Simulation summary

non-crystalline SiO2 with 4.1 surface OH groups per square nanometer, reaction [C11H19O2]* + HfCl4 → Cl* + [C11H19O2]HfCl3 at a full inhibitor layer of 2,2,6,6-tetramethyl-3,5-heptanedione (enol) (bound by Hthd + OH* → C11H19O2* + H2O; 1.4 per nm²), 1.45 nm² cell, gas at 10 Pa / transition-state theory on r2SCAN+rVV10 (remark: not checked against measurements; an unconfirmed saddle; one patch of a glass that a learned potential made; the reference layer relaxed to a lower form; the slab has a lower form; with estimated vibrations) / log10 of the prefactor of the reaction from the adsorbed state in s⁻¹ at 250 °C 13.1 / log10 of the forward rate constant from the adsorbed state (s⁻¹) at 250 °C -9.6
amorphous Al2O3 with 7.2 OH per nm², reaction [C2H3O2]* + MoO2Cl2 → Cl* + [C2H3O2]MoO2Cl* at a full inhibitor layer of acetic acid (bound by AcOH + OH* → C2H3O2* + H2O; 5.4 per nm²), less one molecule per cell,, 1.11 nm² cell, gas at 10 Pa / transition-state theory on r2SCAN+rVV10 (remark: not checked against measurements; one patch of a glass that a learned potential made; the reference layer relaxed to a lower form; the slab has a lower form; with estimated vibrations) / log10 of the prefactor of the reaction from the adsorbed state in s⁻¹ at 400 °C 13.2 / log10 of the forward rate constant from the adsorbed state (s⁻¹) at 400 °C 1.7
amorphous Si3N4, surface groups: 4.3 NH2/nm² + 4.3 NH/nm², reaction [C7H5O2]* + MoCl5 → Cl* + [C7H5O2]MoCl4 at a full inhibitor layer of benzoic acid (bound by PhCOOH + NH2* → C7H5O2* + NH3; 4.3 per nm²), less one molecule per cell,, 1.16 nm² cell, gas at 10 Pa / transition-state theory on r2SCAN+rVV10 (remark: not checked against measurements; its edge-sharing tetrahedra may be unusually reactive; one patch of a glass that a learned potential made; the slab has a lower form; with estimated vibrations) / log10 of the prefactor of the reaction from the adsorbed state in s⁻¹ at 400 °C 10.7 / log10 of the forward rate constant from the adsorbed state (s⁻¹) at 400 °C -5.6
clean Ru(0001), reaction Hf(MeCp)2Me(OMe) → Hf(MeCp)2(OMe)* + Me* (Hf(MeCp)2Me(OMe) = methoxo(methyl)bis(methylcyclopentadienyl)hafnium) at a full inhibitor layer of ethanol (bound by EtOH → C2H5O* + ½ H2; 5.7 per nm²), 1.57 nm² cell, gas at 10 Pa / transition-state theory on r2SCAN+rVV10 (remark: not checked against measurements; an unconfirmed saddle; the inhibitors move aside, over an unknown barrier; with estimated vibrations) / log10 of the prefactor of the reaction from the adsorbed state in s⁻¹ at 250 °C 10.4 / log10 of the forward rate constant from the adsorbed state (s⁻¹) at 250 °C -11.9
Cu2O(100) with bridging OH at an areal density of 5.6/nm², standing in for copper's native oxide, reaction HfCl4 → HfCl3* + Cl* (with one of the surface's OH pulled off it and onto the Hf), 1.43 nm² cell, gas at 10 Pa / transition-state theory on r2SCAN+rVV10 (remark: this method missed its lab check on sticking probabilities; a lower path may exist) / log10 of the prefactor of the reaction from the adsorbed state in s⁻¹ at 250 °C 13.2 / log10 of the forward rate constant from the adsorbed state (s⁻¹) at 250 °C 7.7
clean W(110), reaction HfCp(NMe2)3 → Hf(C5H5)(NMe2)2* + NMe2* (HfCp(NMe2)3 = (cyclopentadienyl)tris(dimethylamido)hafnium) at a full inhibitor layer of (dimethylamino)trimethylsilane (bound by SiMe3(NMe2) → SiC5H14N* + ½ H2; 2.0 per nm²), 1.48 nm² cell, gas at 10 Pa / transition-state theory on r2SCAN+rVV10 (remark: not checked against measurements; from a constrained structure, not a true saddle; the inhibitors move aside, over an unknown barrier; with estimated vibrations) / log10 of the prefactor of the reaction from the adsorbed state in s⁻¹ at 250 °C 8.2 / log10 of the forward rate constant from the adsorbed state (s⁻¹) at 250 °C -18.9
clean TiN(100) surface, reaction [C2H5O]* + Ru(EtCp)(dmpd) → dmpd* + [C2H5O]Ru(EtCp) (Ru(EtCp)(dmpd) = (2,4-dimethylpentadienyl)(ethylcyclopentadienyl)ruthenium) at a full inhibitor layer of ethanol (bound by EtOH → C2H5O* + ½ H2; 6.7 per nm²), less one molecule per cell,, 1.78 nm² cell, gas at 10 Pa / transition-state theory on r2SCAN+rVV10 (remark: not checked against measurements; from a constrained structure, not a true saddle; with estimated vibrations) / log10 of the prefactor of the reaction from the adsorbed state in s⁻¹ at 250 °C 13.6 / log10 of the forward rate constant from the adsorbed state (s⁻¹) at 250 °C -38.8
non-crystalline HfO2 with 6.7 surface OH groups per square nanometer, reaction O-H* + Hf(NMe2)4 → O-Hf(NMe2)3* + HNMe2 (Hf(NMe2)4 = tetrakis(dimethylamido)hafnium) at a full inhibitor layer of hexanethiol (bound by HexSH + OH* → C6H13S* + H2O; 4.2 per nm²), less one molecule per cell,, 1.19 nm² cell, gas at 10 Pa / transition-state theory on r2SCAN+rVV10 (remark: not checked against measurements; an unconfirmed saddle; one patch of a glass that a learned potential made; with estimated vibrations) / log10 of the prefactor of the reaction from the adsorbed state in s⁻¹ at 250 °C 9.6 / log10 of the forward rate constant from the adsorbed state (s⁻¹) at 250 °C -2.4
bare Cu(111), reaction Hf(NEtMe)4 → Hf(NEtMe)3* + NEtMe* (Hf(NEtMe)4 = tetrakis(ethylmethylamido)hafnium) at a full inhibitor layer of butanethiol (bound by BuSH → C4H9S* + ½ H2; 6.1 per nm²), 1.48 nm² cell, gas at 10 Pa / transition-state theory on r2SCAN+rVV10 (remark: not checked against measurements; a higher saddle may lie on the way; a surface atom is drawn up, over an unknown barrier; from a constrained structure, not a true saddle; includes a rearrangement of the surface; the top may be a constrained point on the way into the layer; with estimated vibrations) / log10 of the prefactor of the reaction from the adsorbed state in s⁻¹ at 250 °C 12.4 / log10 of the forward rate constant from the adsorbed state (s⁻¹) at 250 °C -17.2
disordered RuO2 on Ru(0001) with an OH density of 3.8 nm⁻² (ruthenium native-oxide model), reaction O-[C3H9Si]* + Hf(NMe2)4 → O-Hf(NMe2)3* + [C3H9Si]NMe2 (Hf(NMe2)4 = tetrakis(dimethylamido)hafnium) at a full inhibitor layer of (dimethylamino)trimethylsilane (bound by SiMe3(NMe2) + H* → SiC3H9* + C2H7N; 2.5 per nm²), 1.57 nm² cell, gas at 10 Pa / transition-state theory on r2SCAN+rVV10 (remark: not checked against measurements; a structure isn't fully relaxed; an upper limit; from a constrained structure, not a true saddle; one patch of a glass that a learned potential made; the true top may be higher; with estimated vibrations) / log10 of the prefactor of the reaction from the adsorbed state in s⁻¹ at 250 °C 10.0 / log10 of the forward rate constant from the adsorbed state (s⁻¹) at 250 °C -11.9
AlN(0001) with its topmost Al atoms 75% NH2-capped and 25% NH3-capped, following MoO2Cl2 chemisorption via N-H* + MoO2Cl2 → N-MoO2Cl* + HCl, reaction MoO2Cl* + H2 → MoHOCl(OH)*, 1.00 nm² cell, gas at 10 Pa / transition-state theory on r2SCAN+rVV10 (remark: not checked against measurements; the polar slab has an unscreened field; the precursor's own reaction is doubtful; the reference surface relaxed to a lower form; with estimated vibrations) / log10 of the prefactor of the reaction from the adsorbed state in s⁻¹ at 250 °C 9.3 / log10 of the forward rate constant from the adsorbed state (s⁻¹) at 250 °C -5.9
a-WO3 surface (4.1 OH nm⁻²) representing the native oxide of tungsten, reaction Ru(tmm)(CO)3 → Ru(tmm)(CO)2* + CO (Ru(tmm)(CO)3 = tricarbonyl(trimethylenemethane)ruthenium) at a full inhibitor layer of trimethoxy(propyl)silane (bound by Si(nPr)(OMe)3 + H* → SiC5H13O2* + CH4O; 2.0 per nm²), less one molecule per cell,, 1.46 nm² cell, gas at 10 Pa / transition-state theory on r2SCAN+rVV10 (remark: not checked against measurements; from a constrained structure, not a true saddle; one patch of a glass that a learned potential made; with estimated vibrations) / log10 of the prefactor of the reaction from the adsorbed state in s⁻¹ at 250 °C 13.0 / log10 of the forward rate constant from the adsorbed state (s⁻¹) at 250 °C -7.5
clean Mo(110), reaction [C6H17N2Si]* + Hf(NMe2)4 → NMe2* + [C6H17N2Si]Hf(NMe2)3* (Hf(NMe2)4 = tetrakis(dimethylamido)hafnium) at a full inhibitor layer of bis(dimethylamino)dimethylsilane (bound by SiMe2(NMe2)2 → SiC6H17N2* + ½ H2; 2.0 per nm²), 1.54 nm² cell, gas at 10 Pa / transition-state theory on r2SCAN+rVV10 (remark: not checked against measurements; from a constrained structure, not a true saddle; with estimated vibrations) / log10 of the prefactor of the reaction from the adsorbed state in s⁻¹ at 250 °C 9.1 / log10 of the forward rate constant from the adsorbed state (s⁻¹) at 250 °C -19.9
unpassivated, adsorbate-free p(2x2) Si(100) with asymmetric surface dimers, reaction Ge2H6 → GeH3* + GeH3*, 1.18 nm² cell, gas at 10 Pa / transition-state theory on r2SCAN+rVV10 (remark: this method missed its lab check on sticking probabilities; a lower path may exist; with estimated vibrations) / log10 of the prefactor of the reaction from the adsorbed state in s⁻¹ at 250 °C 14.0 / log10 of the forward rate constant from the adsorbed state (s⁻¹) at 250 °C 6.6